First-principles data

In experiments on Mo2 Na2 O7 (Cmce), the density is 3.53 g/cm³ (orthorhombic). When Mo2 Na2 O7 [Cmce, No. 64] is calculated with r2SCAN+rVV10, the density is 3.79 g/cm³, the decomposition energy (negative if stable) is -11 meV per atom and the cohesive energy of the solid is 5.33 eV atom⁻¹. When Cu1 P1 Sr1 [P6_3/mmc, No. 194] is calculated with HSE06, the computed band-gap energy is 0.36 eV. When CaNbO3(OH) [P21] is calculated with r²SCAN, the hydrostatic piezoelectric coefficient dh is 4.3 pC/N, the minimum principal piezoelectric strain coefficient for a field along the polar axis is -3.3 pC/N, the maximum shear-mode piezoelectric charge coefficient is 82.0 pC/N and the maximum thickness-shear mode (TSM) coupling k² is 50.5 %. In experiments on InSb (F-43m), the density is 5.775 g/cm³ (298 K). In experiments on InSb (cubic, F-43m), the band gap is 0.18 eV (300 K). In experiments on InSb (sphalerite, F-43m), the band gap is 0.18 eV (at Γ). When wurtzite InSb [P63mc] is calculated with HSE06+D3, the computed Eg (direct) is 0.62 eV, the computed E_gap with SO coupling is 0.36 eV, the density is 5.88 g/cm³ and the decomposition energy (negative if stable) is 11 meV per atom. We ran r2SCAN+rVV10 on Br1 I1 Li2 [Pna2_1, No. 33] and found that its cell volume per atom is 28.1 Å³/atom. We ran r²SCAN on Ag1 Mg3 [Fm-3m, No. 225] and found that its formation enthalpy is -0.08 eV atom⁻¹. When B2 Ni1 Sc2 [Cmmm, No. 65] is calculated with r²SCAN, the rms group velocity of electrons at the Fermi energy is 4.70 10⁵ m/s and the intermediate plasma frequency ωp normalized to the smallest ωp is 1.9. Experiment gives Cl1 I1 (P21/c) a density of 3.66 g/cm³ (β, 273 K). We ran r2SCAN+rVV10 on Cl1 I1 [P2_1/c, No. 14] and found that its density is 4.04 g/cm³, its decomposition energy (negative if stable) is -5 meV per atom and its cohesive energy of the solid is 1.63 eV atom⁻¹. Measurements on O3 W1 (P21/c) find a density of 7.16 g/cm³. When O3 W1 [Ima2, No. 46] is calculated with r2SCAN+U, the density is 7.10 g/cm³ and the decomposition energy (negative if stable) is 17 meV per atom. When Ge3 La3 Ni2 [R-3m, No. 166] is calculated with r²SCAN (remark: the magnetic order is undecided), the largest local moment is 0.06 μ_B, the magnetization is 0.01 T, the modulus of the electron spin polarization P(EF) is 13 % and the lowest energy among non-FM spin configurations, referenced to FM is 0.0 meV per magnetic atom. We ran r²SCAN on Al1 Mg2 Ru2 [I4/mmm, No. 139] (remark: the magnetic order is undecided) and found that its net spin moment is 0.00 μB per atom. When Ba1 Cu1 Si1 [P6_3/mmc, No. 194] is calculated with r²SCAN, the density is 5.04 g/cm³, the decomposition energy (negative if stable) is 70 meV per atom, the cohesive energy of the solid is 3.84 eV atom⁻¹ and the total density of states (TDOS) at EF is 0.66 per eV per atom. When Li2 O4 Si1 Tl2 [C2, No. 5] is calculated with r²SCAN, the net spin moment is 0.00 μB per atom. When half-Heusler LaPtBi is calculated with r²SCAN, the cell volume per atom is 27.8 Å³/atom. We ran r2SCAN+rVV10 on Be2 F6 K1 Na1 [C2/c, No. 15] and found that its formation enthalpy is -3.39 eV atom⁻¹. When I1 La1 O4 [Pca2_1, No. 29] is calculated with HSE06, the computed Eg (direct) is 4.27 eV and the computed E_gap with SO coupling is 4.04 eV.